DFT results

According to r2SCAN meta-GGA, Mn substituting for Fe in NaFeO2 [P41212] (1 in 8) has a cell parameter a of 5.513 Å, a lattice constant c of 7.180 Å, an average bond length at the dopant site (4 nearest neighbors) of 1.849 Å and a volumetric strain based on volume per atom of -0.582 %.

According to PBE+D3(BJ), Sb2SSeTe [R3m] has a cell parameter a of 4.060 Å and a lattice constant c of 28.29 Å.

According to GGA-PBE, a silver dopant on a magnesium site (Ag_Mg) (site 1 of 3) in Mg7Ti [P-6m2] (1 in 21) has a cell parameter a of 6.324 Å, a lattice constant c of 4.985 Å, an average bond length at the dopant site (12 nearest neighbors) of 3.088 Å and a volumetric strain based on volume per atom of -1.725 %.

At the r2SCAN+D3(BJ) level, WSSe [P-3m1] shows a cell parameter a of 3.233 Å, a lattice constant c of 12.75 Å, a density ρ of 8.489 g cm⁻³, an average nearest-neighbor distance of 2.449 Å and an average spacing between adjacent layers of 6.373 Å.

According to GGA-PBEsol, hcp iridium has a cell parameter a of 2.722 Å and a lattice constant c of 4.412 Å.

At the GGA-PBEsol level, Lu2PtNiSb2 [R3m] shows a cell parameter a of 4.469 Å, a lattice constant c of 21.86 Å, a density ρ of 11.16 g cm⁻³, an average nearest-neighbor distance of 2.694 Å and a mean bond length at the Ni site for 8-fold coordination of 2.704 Å.

According to GGA-PBEsol, an arsenic dopant on a sulfur site (As_S) in ReSTe [F-43m] (12.5% As) has a cell parameter a of 10.04 Å, an average bond length at the dopant site (3 nearest neighbors) of 2.482 Å and a volumetric strain based on volume per atom of 0.019 %.

According to GGA-PBE, InGaNAs [P3m1] has a cell parameter a of 3.807 Å, a lattice constant c of 6.271 Å, a density ρ of 5.769 g cm⁻³, an average nearest-neighbor distance of 2.159 Å and a min. internuclear distance of 1.969 Å.

According to PBE+D3(BJ), Ti4S2Se3Te3 [P3m1] has a cell parameter a of 3.481 Å and a lattice constant c of 25.51 Å.

At the GGA-PBE level, a (100)-oriented film of SrZnPF (about 8 Å thick) shows a cell parameter a of 4.045 Å, a unit-cell edge length b of 9.073 Å, an average nearest-neighbor distance of 2.397 Å and a thickness between the outermost atoms of 6.338 Å.

At the r2SCAN meta-GGA level, a tin dopant on a zirconium site (Sn_Zr) in Zr2TaC2N [I4/mmm] (1 in 10) shows a cell parameter a of 3.263 Å, a lattice constant c of 13.74 Å, an average bond length at the dopant site (6 nearest neighbors) of 2.319 Å and a volumetric strain based on volume per atom of 0.329 %.

According to PBE+D3(BJ), P substituting for Te (next to 2 Bi and 1 Sb) in BiSbSeTe2 [Pm] (25% P) has a cell parameter a of 7.250 Å, a unit-cell edge length b of 4.150 Å, a lattice constant c of 9.941 Å, an average bond length at the dopant site (3 nearest neighbors) of 2.715 Å and a volumetric strain based on volume per atom of -7.020 %.

According to GGA-PBEsol, SnSiO4 [C2221] (remark: doubtful) has a cell parameter a of 7.209 Å.

According to GGA-PBEsol, tetragonal BaNi2P4 has a cell parameter a of 6.509 Å and a lattice constant c of 5.707 Å.

According to GGA-PBEsol, Ga substituting for Cd (site 2 of 4) in Mg2Cd4Se3Te3 [P3m1] (1 in 12) has a cell parameter a of 4.425 Å, a lattice constant c of 21.52 Å, an average bond length at the dopant site (4 nearest neighbors) of 2.626 Å and a volumetric strain based on volume per atom of -0.139 %.

According to rev-vdW-DF2, V substituting for Ti in TiPtS2Se2 [P-3m1] (1 in 4) has a cell parameter a of 3.583 Å, a lattice constant c of 10.79 Å, an average bond length at the dopant site (6 nearest neighbors) of 2.450 Å and a volumetric strain based on volume per atom of -1.592 %.